First-principles data

HSE predicts that BaP$_{3}$ (space group P2$_{1}$/c, monoclinic) (remark: doubtful) has a hole mass (harmonic mean over directions) of 0.794 m_e.

PBEsol+D3 predicts that CsBe$_{4}$As$_{3}$ (space group P4/mmm, tetragonal) (under uniaxial strain of -1.5% in the [001] direction) has a hole mass (harmonic mean over directions) of 0.235 m_e, an energy relative to the unstrained cell of 0.907 meV/atom and a uniaxial stress, positive in tension of -1.052 GPa.

GGA-PBEsol predicts that C$_{4}$H$_{7}$BrAtNS$_{2}$ (space group Cc, monoclinic) (remark: doubtful: the cell isn't fully relaxed) has a hole mass (harmonic mean over directions) of 2.841 m_e.

GGA-PBEsol predicts that α-cristobalite SiO$_{2}$ (space group P4$_{1}$2$_{1}$2, tetragonal) has a hole mass (harmonic mean over directions) of 1.785 m_e.

MS-PBEl gives CdI2-type SnSe$_{2}$ (biaxially strained by +0.75% in the (10$\bar{1}$0) plane) (remark: doubtful) a hole mass (harmonic mean over directions) of 0.453 m_e.

GGA-PBEsol gives BaMg$_{2}$Si$_{2}$O$_{7}$ (space group C2/c, monoclinic) (remark: doubtful) a hole mass (harmonic mean over directions) of 6.070 m_e.

rVV10 gives C$_{22}$H$_{12}$O$_{4}$ (space group P$\bar{1}$, triclinic) a hole mass (harmonic mean over directions) of 8.016 m_e.

GGA-PBEsol gives Cs$_{2}$TlAlCl$_{6}$ (space group Fm$\bar{3}$m, cubic) (biaxially strained by -0.75% in the (111) plane) a hole mass (harmonic mean over directions) of 1.168 m_e, an energy relative to the unstrained cell of 0.274 meV/atom and a mean in-plane stress, positive in tension of -0.155 GPa.

GGA-PBEsol gives KNaMnH6 (space group F-43m) (remark: doubtful) a hole mass (harmonic mean over directions) of 1.430 m_e.

DFT-LDA gives Li4UO5 (space group I4/m) (remark: doubtful) a hole mass (harmonic mean over directions) of 4.638 m_e.

WC predicts that AgRhGeS$_{4}$ (space group Imma, orthorhombic) has a hole mass (harmonic mean over directions) of 0.603 m_e.

HLE16 predicts that Ba2Li4Sn2SeS5Te2 (space group Cm) has a hole mass (harmonic mean over directions) of 1.165 m_e.